With DFT-HSE06, we obtain for an O vacancy near the interface of SiO2 on the polar faces of 4H-SiC (1.7 Å into amorphous SiO2 from interface 2 (C face, (000-1), of 4H-SiC), site bonded to 2 Si) (remark: one site in one model; a metastable level; this method missed its lab check) an ε(+2/+1) − E_VBM, 4H-SiC of 0.82 eV, an E_CBM − ε(+2/+1) in 4H-SiC of 2.31 eV, a Fermi level above the amorphous SiO2 VBM at which charge states +2 and +1 have equal formation energy of 3.10 eV, a trap depth below the conduction band of amorphous SiO2, +2/+1 transition of 4.37 eV, an ε(+1/0) − E_VBM, 4H-SiC of 0.80 eV and an E_CBM − ε(+1/0) in 4H-SiC of 2.34 eV.